DFT results

2 Ta atoms clustered on an α-cristobalite SiO₂(101) surface having 4.9 single surface hydroxyls (one OH per Si) per nm², most stable structure located, not reacted with the substrate
functional: r2SCAN+rVV10
remark: this method missed its lab check; may include a change of the surface itself; rests on an intact structure that is metastable against reacting with the surface
binding energy per atom against isolated adatoms (positive if bound): 1.96 eV
energy to detach one atom as an isolated adatom: 3.93 eV
energy per atom relative to the bulk metal: 5.12 eV
binding energy per atom against free atoms (positive if bound): 3.18 eV

5-atom Re cluster on the bare α-Al₂O₃(0001) surface, most stable structure located, not reacted with the substrate
functional: DFT (PBEsol)
remark: the same calculation in r2SCAN+rVV10 missed its lab check
binding energy per atom against isolated adatoms (positive if bound): 4.14 eV
energy to detach one atom as an isolated adatom: 5.57 eV
energy per atom relative to the bulk metal: 3.16 eV
binding energy per atom against free atoms (positive if bound): 5.62 eV
energy to split into adsorbed clusters of 3 and 2 atoms: 5.30 eV

2-atom molybdenum cluster on the (110) surface of silicon, each top Si atom capped by one H, lowest-energy isomer located, incl. any surface reaction
functional: r2SCAN+rVV10
remark: this method missed its lab check; it reacts with the surface, and a lower structure may well be missing
binding energy per atom against isolated adatoms (positive if bound): 0.34 eV
energy per atom relative to the bulk metal: 2.70 eV
binding energy per atom against free atoms (positive if bound): 3.29 eV

a 6-atom Ir cluster on bare AlN(10-10), lowest form found, unreacted with the surface
functional: r2SCAN+rVV10
remark: this method missed its lab check; a larger cell may hold a lower, longer shape; the flat form isn't level
binding energy per atom against isolated adatoms (positive if bound): 1.83 eV
energy to detach one atom as an isolated adatom: 2.81 eV
energy per atom relative to the bulk metal: 1.91 eV
binding energy per atom against free atoms (positive if bound): 5.67 eV
energy to split into adsorbed clusters of 4 and 2 atoms: 2.78 eV
energy to split into adsorbed clusters of 3 and 3 atoms: 2.41 eV

a 3-atom Au cluster on bare TiN(111), ending in Ti, lowest form found, unreacted with the surface
functional: DFT (PBEsol)
remark: the same calculation in r2SCAN+rVV10 missed its lab check; the program warned about an electronic state; the slab's magnetism may be an artefact
binding energy per atom against isolated adatoms (positive if bound): 0.07 eV
energy to detach one atom as an isolated adatom: 0.13 eV

2-atom Cu cluster on bare Ta-terminated θ-TaN(0001), most stable structure located, not reacted with the substrate
functional: DFT (PBEsol)
remark: the same calculation in r2SCAN+rVV10 missed its lab check
binding energy per atom against isolated adatoms (positive if bound): 0.07 eV
energy to detach one atom as an isolated adatom: 0.14 eV
energy per atom relative to the bulk metal: -0.08 eV
binding energy per atom against free atoms (positive if bound): 4.16 eV

Au_3 on single-layer MoS₂, most stable structure located, not reacted with the substrate
functional: DFT (PBEsol)
remark: the same calculation in r2SCAN+rVV10 missed its lab check
binding energy per atom against isolated adatoms (positive if bound): 1.11 eV
energy to detach one atom as an isolated adatom: 1.28 eV
energy per atom relative to the bulk metal: 1.63 eV
binding energy per atom against free atoms (positive if bound): 2.10 eV

Ru(0001)-supported Nb2 cluster, most stable structure located, not reacted with the substrate
functional: r2SCAN+rVV10
remark: this method missed its lab check
binding energy per atom against isolated adatoms (positive if bound): -0.10 eV
energy to detach one atom as an isolated adatom: -0.21 eV
energy per atom relative to the bulk metal: 0.00 eV
binding energy per atom against free atoms (positive if bound): 6.76 eV

a 6-atom Ni cluster on monolayer WSe2, lowest form found, unreacted with the surface
functional: rev-vdW-DF2
remark: the same calculation in r2SCAN+rVV10 missed its lab check
binding energy per atom against isolated adatoms (positive if bound): 0.31 eV
energy per atom relative to the bulk metal: 1.78 eV

cluster of 6 Ru atoms on a 1L h-BN sheet, most stable structure located, not reacted with the substrate
functional: r2SCAN+rVV10
remark: this method missed its lab check
binding energy per atom against isolated adatoms (positive if bound): 2.68 eV
energy to detach one atom as an isolated adatom: 3.93 eV
energy per atom relative to the bulk metal: 3.10 eV
binding energy per atom against free atoms (positive if bound): 3.57 eV
energy to split into adsorbed clusters of 4 and 2 atoms: 5.56 eV
energy to split into adsorbed clusters of 3 and 3 atoms: 5.54 eV

Cu(111)-supported Pd4 cluster, most stable structure located, not reacted with the substrate
functional: RPBE
remark: the same calculation in r2SCAN+rVV10 missed its lab check; a larger cell may hold a lower, longer shape
binding energy per atom against isolated adatoms (positive if bound): 0.26 eV
energy to detach one atom as an isolated adatom: 0.41 eV
binding energy per atom against free atoms (positive if bound): 2.78 eV
energy to split into adsorbed clusters of 2 and 2 atoms: 0.54 eV

Co_4 cluster on the clean TiC(100) surface, most stable structure located, not reacted with the substrate
functional: RPBE
remark: the same calculation in r2SCAN+rVV10 missed its lab check; rests on an intact structure that is metastable against reacting with the surface
binding energy per atom against isolated adatoms (positive if bound): 0.84 eV
energy to detach one atom as an isolated adatom: 1.57 eV
energy per atom relative to the bulk metal: 0.94 eV
binding energy per atom against free atoms (positive if bound): 3.41 eV
energy to split into adsorbed clusters of 2 and 2 atoms: 1.96 eV